We ran r²SCAN-D4//ωB97X-D3(BJ) on the gas-phase oxidative addition Rh(hfac)(CO) + NH3 → RhH(hfac)(NH2)(CO) (hfac: hexafluoroacetylacetonate) (remark: the same calculation in ωB97M-V missed its lab check on transition metals' reaction enthalpies) and found that its ΔH_rxn at 298 K is -70.7 kJ/mol.

We ran r²SCAN+rVV10//PBE0-D3(BJ) on the gas-phase reaction CH3CHO → CH3CO + H (remark: not checked against measurements) and found that its enthalpy of reaction at 298 K is 356.7 kJ/mol.

We ran PBE0-D3(BJ) on the gas-phase reaction Si(NMe2)3(OtBu) → Si(NMe2)3(OH) + Me2C=CH2 (remark: not checked against measurements) and found that its enthalpy of reaction at 298 K is 65.7 kJ/mol and its reaction entropy change at 298 K, 1 bar is 201 J/(mol K).

When In(CH3)3 + AlH3 → InH(CH3)2 + AlH2(CH3) (gas-phase ligand exchange) is calculated with PBE0-D3(BJ)//ωB97X-D3(BJ) (remark: not checked against measurements), the ΔH_rxn at 298 K is -26.3 kJ/mol.

When the gas-phase oxidative addition WCp2 + HCl → WHCp2Cl is calculated with PW6B95-D3(BJ)//ωB97X-D3(BJ) (remark: the same calculation in ωB97M-V missed its lab check on transition metals' reaction enthalpies; strong spin-orbit coupling is left out), the ΔH_rxn at 298 K is -229.4 kJ/mol.

When GaF3 + BH3 → GaHF2 + BH2F (gas-phase ligand exchange) is calculated with CCSD(T)//ωB97X-D3(BJ) (remark: not checked against measurements), the ΔH_rxn at 298 K is -92.4 kJ/mol.

We ran CCSD(T)//ωB97X-D3(BJ) on the gas-phase reaction MoOF4 + Si(CH3)(OSiH3)3 → MoO(CH3)F3 + SiF(OSiH3)3 (second reactant: a molecular model of a methyl; surface modeled: a low-k organosilicate) (remark: not checked against measurements) and found that its ΔH_rxn at 298 K is -39.8 kJ/mol.

When the gas-phase reaction SbH2(NCO) → SbH + HNCO is calculated with CCSD(T)//PBE0-D3(BJ) (remark: not checked against measurements), the enthalpy of reaction at 298 K is 103.6 kJ/mol.

When the gas-phase reaction Ta(NEt)(OiPr)3 → Ta(NEt)(OH)(OiPr)2 + propene is calculated with PBE0-D3(BJ) (remark: not checked against measurements), the enthalpy of reaction at 298 K is 81.5 kJ/mol and the reaction entropy change at 298 K, 1 bar is 187 J/(mol K).

We ran r²SCAN-D4//PBE0-D3(BJ) on the gas-phase reaction In(iPr-fmd)3 + H2O → In(OH)(iPr-fmd)2 + HiPr-fmd (iPr-fmd: N,N'-diisopropylformamidinato) (remark: not checked against measurements) and found that its enthalpy of reaction at 298 K is 48.8 kJ/mol.

We ran ωB97M-V//PBE0-D3(BJ) on the gas-phase reaction Pd(iPr-amd)2 + H2O → Pd(OH)(iPr-amd) + HiPr-amd (iPr-amd: N,N'-diisopropylacetamidinato) (remark: not checked against measurements) and found that its enthalpy of reaction at 298 K is 108.7 kJ/mol, its free energy change ΔG for the reaction at 298 K, 1 bar is 87 kJ/mol, its free energy change ΔG for the reaction at 500 K, 1 bar is 72 kJ/mol and its free energy change ΔG for the reaction at 700 K, 1 bar is 56 kJ/mol.

We ran PBE0-D3(BJ) on the gas-phase reaction SiI3OCH(CH3)2 → CH3CHCH2 + SiI3OH (remark: not checked against measurements) and found that its enthalpy of reaction at 298 K is 80.6 kJ/mol and its ΔS at 298 K and 1 bar is 192 J/(mol K).

We ran ωB97M-V//PBE0-D3(BJ) on the gas-phase reaction Sc(acac)3 → Sc(CH3C(O)CHC(CH2)O)(acac) + Hacac (Hacac: acetylacetone (enol), acac: acetylacetonate) (remark: not checked against measurements) and found that its enthalpy of reaction at 298 K is 293.9 kJ/mol.

When the gas-phase formation of WO(SiH3)Cl3 and HCl from WOCl4 and SiH4 by silylation is calculated with r²SCAN-D4//ωB97X-D3(BJ) (remark: not checked against measurements), the ΔH_rxn at 298 K is 80.6 kJ/mol.

When the gas-phase reaction Al(dmap)I2 → Al(CH3)I2 + CH3N(CH3)CH2CHO (dmap: 1-dimethylamino-2-propoxide) is calculated with CCSD(T)//PBE0-D3(BJ) (remark: not checked against measurements), the enthalpy of reaction at 298 K is 305.0 kJ/mol.

We ran PW6B95-D3(BJ)//ωB97X-D3(BJ) on the gas-phase abstraction BCl3 + SiCl3 → BCl2 + SiCl4 and found that its ΔH_rxn at 298 K is 43.9 kJ/mol.

We ran ωB97M(2)//PBE0-D3(BJ) on the gas-phase reaction S(NMe2)2 → SH(NMe2) + MeN=CH2 (remark: not checked against measurements) and found that its enthalpy of reaction at 298 K is 60.7 kJ/mol.

We ran CCSD(T)//ωB97X-D3(BJ) on the gas-phase silylation MoCl5 + SiH4 → Mo(SiH3)Cl4 + HCl (remark: not checked against measurements) and found that its ΔH_rxn at 298 K is 29.6 kJ/mol.

When the gas-phase reaction cyclo[C(CHCH3)CHCHCHCH] → cyclo[C(CCH2)CHCHCHCH] + H2 is calculated with RPBE//PBE0-D3(BJ) (remark: not checked against measurements), the enthalpy of reaction at 298 K is 144.9 kJ/mol.

We ran PBE0-D3(BJ)//ωB97X-D3(BJ) on the gas-phase silylation MoCp(CO)2(NO) + SiH4 → Mo(SiH3)(CO)2(NO) + CpH (remark: not checked against measurements) and found that its ΔH_rxn at 298 K is 257.1 kJ/mol.

When the gas-phase reaction cyclo[C(CH(CH3)2)CH2CH2C(CH3)CHCH] → cyclo[C(CH(CH3)2)CHCH2C(CH3)CHCH] + H is calculated with r²SCAN+rVV10//PBE0-D3(BJ) (remark: not checked against measurements), the enthalpy of reaction at 298 K is 289.7 kJ/mol.

When the gas-phase ligand exchange MoF6 + BH3 → MoHF5 + BH2F is calculated with PW6B95-D3(BJ)//ωB97X-D3(BJ) (remark: not checked against measurements), the ΔH_rxn at 298 K is -39.2 kJ/mol.

When the gas-phase reaction Cd(OEt)2 → Cd(OH)(OEt) + C2H4 is calculated with CCSD(T)//PBE0-D3(BJ) (remark: not checked against measurements), the enthalpy of reaction at 298 K is 47.8 kJ/mol.

When the gas-phase reaction TiCp2Cl2 + NH3 → TiCpCl2(NH2) + CpH is calculated with r²SCAN-D4//PBE0-D3(BJ) (remark: not checked against measurements), the enthalpy of reaction at 298 K is 30.6 kJ/mol.